Calculated properties

hybrid DFT (HSE06) run on diamond cubic Si (Fd-3m), interstitial Fe, net spin 3 μB at charge +1 and 2 μB at charge 0 (remark: this level is far from its measurements) finished: transition level above valence band (+1/0) = 0.75 eV, transition level below conduction band (+1/0) = 0.40 eV; vs lab value: Si (Fd-3m): defect level above the valence band 0.38 eV (for Fe, donor (0/+), interstitial), defect level below the conduction band 0.8 eV (for Fe, donor (+/0), interstitial)
G0W0 from r²SCAN + r²SCAN relaxation energies run on HZO (HfZrO4) (P21, No. 4), sodium at the zirconium position, alloy with an ordered atomic arrangement (remark: a charge may not be stable; the host's gap may be too narrow; the carriers probably lie mostly on the host's atoms; not converged with the cell's size; not checked against measurements) finished: transition level above valence band (0/-1) = 0.66 eV
DD-RSH-CAM run on cubic scandium oxide, silicon interstitial defect (remark: a lower state may be missing; the host's gap may be too wide; this method missed its lab check) finished: transition level above valence band (+4/+2) = 4.79 eV, transition level below conduction band (+4/+2) = 2.48 eV, transition level above valence band (+2/0) = 5.46 eV, transition level below conduction band (+2/0) = 1.82 eV, transition level above valence band (0/-2) = 6.00 eV, transition level below conduction band (0/-2) = 1.28 eV
dielectric-dependent range-separated hybrid r²SCAN run on Pd on W's site in free-standing monolayer 2H-WSe2 (remark: such values missed their lab check) finished: transition level above valence band (+1/0) = 0.59 eV, transition level below conduction band (+1/0) = 1.99 eV, transition level relative to the vacuum level (+1/0) = -5.18 eV, transition level above valence band (0/-1) = 1.65 eV, transition level below conduction band (0/-1) = 0.93 eV, transition level relative to the vacuum level (0/-1) = -4.12 eV
hybrid DFT (HSE06) run on β-Si3N4 (P63/m), B on Si's site next to interstitial H, net spin 1 μB at charge -1 and 0 μB at charge -2, in a metastable form at charge -1 (remark: it has rearranged away from the named sites; one charge is never the lowest (negative U); the pair isn't bound at some charges) finished: transition level above valence band (-1/-2) = 2.15 eV, transition level below conduction band (-1/-2) = 3.62 eV
HISS run on monoclinic hafnium oxide (P21/c, No. 14), silver at the hafnium position, net magnetization 1 μB (q = +2), 0 μB (q = +1), metastable geometry for q = +1 (remark: the host itself traps this carrier about as well; this method missed its lab check) finished: transition level above valence band (+2/+1) = 0.73 eV, transition level below conduction band (+2/+1) = 5.85 eV
r²SCAN with HSE06 band edges run on monoclinic zirconia (P21/c, No. 14), silicon at the oxygen position, 4e site, 3 Zr + 1 O neighbors, mean distance 2.21 Å (remark: an unsure finite-size correction; the host's gap may be too narrow) finished: transition level above valence band (+6/+4) = 2.81 eV, transition level below conduction band (+6/+4) = 2.40 eV, transition level above valence band (+4/+2) = 3.34 eV, transition level below conduction band (+4/+2) = 1.86 eV
r²SCAN+rVV10 with HSE06 band edges run on zinc telluride (ZnTe) (F-43m, No. 216), copper interstitial defect (remark: a lower state may be missing; the guest may have taken a host atom's site; spin-orbit coupling matters here, and is left out; less sure for a partly filled d or f shell) finished: transition level above valence band (+1/-1) = 1.81 eV, transition level below conduction band (+1/-1) = 0.52 eV
hybrid DFT (HSE06) run on α-alumina (R-3c, No. 167), ruthenium interstitial defect, net magnetization 1 μB (q = +3), 0 μB (q = +2), metastable geometry for q = +2 finished: transition level above valence band (+3/+2) = 2.35 eV, transition level below conduction band (+3/+2) = 5.77 eV
hybrid DFT (HSE06) run on 3C-SiC (F-43m), Ru on C's site (remark: less sure for a partly filled d or f shell) finished: transition level above valence band (+2/+1) = 0.57 eV, transition level below conduction band (+2/+1) = 1.66 eV, transition level above valence band (+1/0) = 0.87 eV, transition level below conduction band (+1/0) = 1.35 eV
PBEsol on r²SCAN geometries run on Bi interstitial in carbon-doped oxide (SiCOH) with CH3:Si = 2:3, ground-state site in each structural model, averaged over models (remark: not checked against measurements; the glass is a bond-switching model) finished: transition level above valence band (+2/+1) = 0.58 eV, transition level above valence band (+1/0) = 2.76 eV, transition level above valence band (0/-1) = 4.16 eV
DFT (r2SCAN) run on zinc-blende gallium phosphide (F-43m, No. 216), vacancy on the phosphorus sublattice, ground-state configuration in each charge state (remark: not checked against measurements) finished: transition level above valence band (+1/-1) = 0.87 eV, pressure coefficient of the transition level's height above the valence band (+1/-1) = -43 meV/GPa, pressure coefficient of the transition level's depth below the conduction band (+1/-1) = 24 meV/GPa